Simulation summary

Q: What does DFT-r2SCAN give for Pt at the Σ3 (111)[1-10] symmetric tilt grain boundary in fcc Cu (substituting for Cu 2.1 Å from the boundary plane, one solute atom per 0.66 nm²) (remark: this method missed its lab check)?
A: The ΔE_seg (bulk Cu substitutional reference, negative = exothermic segregation) is 0.02 eV.